Within r2SCAN, CrAl4 (Im-3m) is found to have an average volume per atom of 18.2 Å³/atom.

tetragonal AgCu4 intermetallic (I4/m) was studied in r2SCAN, where its density of states N(E) averaged over approximately EF ± 0.2 eV equals 0.281 states/eV per atom.